DFT results

amorphous indium-gallium oxide (1:5 In:Ga), O atom (bonded to 1 In and 2 Ga; 2.86 Å from the defect) at an O vacancy holding two H (charge 0; as two H on metals; the missing O was bonded to 1 In and 2 Ga; nearest metals Ga at 1.6 Å, Ga at 2.1 Å, In at 2.4 Å, Ga at 3.2 Å and Ga at 3.6 Å) / r²SCAN (remark: not checked against measurements; a learned potential made the glass; with the core hole its sign may differ) / initial-state contribution to the O 1s binding energy shift from the average over O atoms in the defect-free film -0.25 eV / ΔEB(O 1s, initial state) with respect to the same site in the defect-free cell 0.08 eV
cubic boron nitride (BN) (F-43m), F_N, charge +2 / HSE06 (partly with r2SCAN force constants) + T-matrix (remark: not checked against measurements; the defect's scattering is probably a little low; a charged defect's resonance can depend on the cell's size) / lowest resonant phonon-scattering frequency, sharp or broad, from the scattering phase shifts 6.0 THz
the aqueous cleavage of the In-O bond of In(OH)2(H2O)-OIn(OH)2(H2O) (a cluster model of In2O3) by Cl⁻, 3 further explicit waters, etchant at 1 mol/L, a path on which the metal first binds the new group / ωB97M-V/C-PCM//B3LYP-D4 (remark: this method missed its lab check; the change with temperature is unreliable; the metal has fewer neighbors than in many solids, so may react far more easily than its film; the metal may hold too few waters; ωB97M-V's barriers on metals are below measured ones; forms with a further bridge, which can be much lower, were left out) / log10 of the Eyring rate constant per bond (s⁻¹) at 80 °C and 1 M etchant 6.5
β-gallia, Pt_Ga, charge 0, spin 1/2, on the Ga site with 6 O at a mean 2.00 Å, about C1 symmetry, nucleus: O with 3 Ga at 1.84 to 2.01 Å and 1 Pt at 2.29 Å, 2.29 Å from the atom with the most spin / DD-PBE0 on HSE06 geometries / ¹⁷O isotropic hyperfine coupling constant -97.7 MHz / anisotropic part b of the ¹⁷O hyperfine interaction (A∥ = a_iso + 2b) -21.5 MHz / ¹⁷O nuclear quadrupole coupling e²Qq/h -2.52 MHz / integrated spin magnetization in the atom's Voronoi volume 0.132 electrons
amorphous indium-gallium oxide (1:1 In:Ga), O atom (neighbours Ga at 1.96 Å (which has 5 O), In at 2.03 Å (4 O), In at 2.16 Å (5 O); 2.79 Å from the defect) at an O vacancy holding one H (charge +1; as H on metal; the missing O was bonded to 1 In and 2 Ga; nearest metals Ga at 1.9 Å, Ga at 1.9 Å, In at 2.4 Å, In at 3.4 Å and Ga at 3.5 Å) / r²SCAN (remark: not checked against measurements; a learned potential made the glass; without the cell's charged background, about 0.2 eV higher per unit of positive charge; with the core hole its sign may differ) / initial-state contribution to the O 1s binding energy shift from the average over O atoms in the defect-free film 0.27 eV / ΔEB(O 1s, initial state) with respect to the same site in the defect-free cell 0.45 eV
amorphous GaF3, reaction Ga* + 3 F* + Zn(C2H5)2(g) → Ga vacancy + GaF2(C2H5)(g) + ZnF(C2H5)(g) at a top Ga atom (originally bonded to 5 F), 1.39 nm² cell / r2SCAN+rVV10 (remark: this method missed its lab check on which materials etch; one site of one small amorphous model) / net reaction energy per atom removed 2.38 eV
zinc-blende carborundum, V_Si-C_Si, 3C polytype, charge -1, Cs symmetry, local vibrational mode: the 2nd highest of 3, in a phonon gap / r²SCAN (remark: its lab check passed, but had no case like this) / change in harmonic wavenumber when the defect's carbon-12 atom is replaced by carbon-13 -3.4 cm^-1
gaseous RuO(CH3N(CH3)NH)F3 / PW6B95-D3(BJ)//ωB97X-D3(BJ) (remark: spin-contaminated) / ΔEST (triplet minus singlet) 22.9 kJ/mol
clean InN(0001)-(2×2) surface with In adatoms, neutral P atom on N's site, 1.30 nm² cell / r2SCAN+rVV10 (remark: its electronic state is in doubt) / second-layer P Bader charge -0.98 e
bixbyite In2O3 (Ia-3), Cd on In's site, charge +1, spin 1, on the In site with 6 O at a mean 2.19 Å, about C2 symmetry, nucleus: In with 6 O at 2.12 to 2.29 Å, 2.29 Å from the atom with the most spin, mean of 2 alike / DD-PBE0 on HSE06 geometries (remark: a lower, rearranged state exists) / indium-115 quadrupole coupling constant eQV_zz/h 196 MHz / integrated spin magnetization in the atom's Voronoi volume -0.005 electrons
AuAl2 (Fm-3m), Nb on Al's site / RPBE on r2SCAN geometries (remark: not checked against measurements) / dissolution energy of Nb with elemental bulk Nb and Al as reference states 1.72 eV
single adatom of Co on Cu(100) with one quarter of its top-layer sites taken by Ag / PBEsol (remark: not checked against measurements; the added element's arrangement is assumed) / minimum activation energy for surface diffusion by hopping 0.783 eV / Ea for exchange with a surface atom 0.456 eV